DFT results

| Compound | System | Functional | Remark | Result |
|---|---|---|---|---|
| 2×1-reconstructed Si(100) surface with each dimer atom capped by a single hydrogen atom | reaction Si-H* + Al(acac)3 → Si-Al(acac)2* + Hacac (ligand exchange on a hydrogen-ended surface), 1.18 nm² cell | r2SCAN+rVV10 | - | difference in surface-normal dipole per cell, reacted surface without any gaseous product minus the step's starting surface (positive towards the vacuum) 0.84 e Å |
| H-covered diamond(111) | neutral N atom on C's site, 0.88 nm² cell | r2SCAN+rVV10 | a carrier lies partly on the slab's underside; includes a rearrangement of the surface | change in the cell's outward dipole (with N in the second atomic layer, from the slab with N in the eighth atomic layer) -0.08 e Å; change in the cell's outward dipole (with N in the third atomic layer, from the slab with N in the eighth atomic layer) -0.23 e Å |
| fluorinated monoclinic ZrO2(-111), with 18.0 F per nm² | etch step HBr(g) → Br (on 1 Zr) + H (on 1 O), with the surface's Zr-F and Zr-F formed, and O-Zr and Zr-F parted (HBr splitting its H-Br bond, starting over Zr and O), 1.33 nm² cell | r2SCAN+rVV10 | the saddle covers only a later part of the step; the surface is metastable, as it has a lower form | change in surface-normal dipole per cell at the TS vs. the pre-reaction surface (outward positive) 0.16 e Å |
| α-cristobalite SiO2(101) with 4.9 single silanols per nm² | reaction O-In(NMe2)2* + NH3 → O-In(NH2)(NMe2)* + HNMe2 (co-reactant's ligand exchange; following O-H* + In(NMe2)3 → O-In(NMe2)2* + HNMe2; the grafted In is bonded to one O and one OH of the surface), 1.63 nm² cell | r2SCAN+rVV10 | the saddle covers only a later part of the step; the starting surface has a lower form | out-of-plane dipole moment change per cell from the starting surface to the transition state (outward positive) 0.22 e Å |
| GaN(10-10) surface passivated with one fluorine atom on every top-layer gallium and one hydrogen atom on every top-layer nitrogen | etch step *GaF + *NH + HF(g) + H2O(g) → *GaF-F + *NH-H + H2O(g) (HF splitting its H-F bond over GaF and NH, with H2O as the proton's relay), 0.99 nm² cell | r2SCAN+rVV10 | the saddle covers only a later part of the step | change in surface-normal dipole per cell at the TS vs. the pre-reaction surface (outward positive) 0.28 e Å |
| clean (110) surface of AlAs | reaction H2Se(g) → SeH* + H* (dissociative adsorption; SeH goes to the Al atom and H to the As atom) at two bonded surface atoms (bare Al and bare As), 1.36 nm² cell | r2SCAN+rVV10 | - | out-of-plane dipole moment change per cell from the starting surface to the transition state (outward positive) 0.02 e Å; dipole change Δp along the outward normal, adsorbed products vs. surface before the step -0.16 e Å |
| otherwise Cl-covered Si(001)-2×1 | reaction F* + H* → HF(g) (recombinative desorption) at the two atoms of one dimer (Ge-F and Ge-H), 2.36 nm² cell | r2SCAN+rVV10 | - | out-of-plane dipole moment change per cell from the starting surface to the transition state (outward positive) 0.07 e Å; net charge on the reacting F atom from Hirshfeld population analysis of the transition state -0.15 e; net charge on the reacting H atom from Hirshfeld population analysis of the transition state 0.06 e; difference in surface-normal dipole per cell, reacted surface without any gaseous product minus the step's starting surface (positive towards the vacuum) 0.11 e Å |
| (110) face of GaSb with no preadsorbed species | etch step *SbH + HBr(g) → Br (on 1 Ga) + *SbH-H (HBr splitting its H-Br bond; once the site has reacted with 1 HBr), 1.58 nm² cell | r2SCAN+rVV10 | - | change in surface-normal dipole per cell at the TS vs. the pre-reaction surface (outward positive) -0.09 e Å; shift in the cell's outward dipole moment in the adsorbed-product state, referenced to the surface before the step -0.15 e Å |
| amorphous Si3N4 with 4.3 NH2 and 4.3 NH per nm² | etch step (*N)3SiF + HF(g) → (*N)2SiF2 + *NH (HF breaking the Si-N back bond, with a neighbouring group of the surface as the proton's relay), at the Si that starts bonded to F at 1.60, N at 1.73, N at 1.76 and N at 1.78 Å, whose 1.78 Å bond breaks, 1.16 nm² cell | r2SCAN+rVV10 | its edge-sharing tetrahedra may be unusually reactive; one patch of a glass that a learned potential made; one site of one small amorphous model; the surface is metastable, as it has a lower form | shift in the cell's outward dipole moment in the adsorbed-product state, referenced to the surface before the step -0.06 e Å |
| bare Ge(111), with adatoms and rest atoms (2×2) | etch step SF4(g) → F (on 1 Ge) + SF3 (on 1 Ge) (SF4 breaking its S-F bond), 1.66 nm² cell | r2SCAN+rVV10 | - | change in surface-normal dipole per cell at the TS vs. the pre-reaction surface (outward positive) -0.44 e Å; q_Hirshfeld(reacting Ge, TS) -0.04 e; q_Hirshfeld(reacting S, TS) 0.45 e; q_Hirshfeld(reacting F, TS) -0.24 e; shift in the cell's outward dipole moment in the adsorbed-product state, referenced to the surface before the step -0.48 e Å |
| otherwise clean GaP(110) | reaction PH3(g) + Cl* → PH2* + HCl(g) (exchange with a surface group; the molecule's H atom bonds to the surface group's Cl atom, and the rest of the molecule stays on the surface) at a surface Ga atom, a neighbouring P bears H, 1.25 nm² cell | r2SCAN+rVV10 | - | difference in surface-normal dipole per cell, reacted surface without any gaseous product minus the step's starting surface (positive towards the vacuum) 0.15 e Å |
| bare rutile SnO2(110) | etch step *OH + *OH → *O + H2O(g) (H2O forming from OH and a neighbouring OH; once the site has reacted with 2 HBr), 1.29 nm² cell | r2SCAN+rVV10 | sensitive to the slab's thickness | change in surface-normal dipole per cell at the TS vs. the pre-reaction surface (outward positive) -0.16 e Å; highest occupied eigenvalue of the reacted slab, referenced to the vacuum level, with no gas-phase products present -7.32 eV; E_LUMO − E_vac of the slab (after the step, any gaseous product desorbed) -6.45 eV; post-reaction outward dipole of the simulation cell minus that of the pre-reaction surface (any gas-phase product excluded) -0.08 e Å |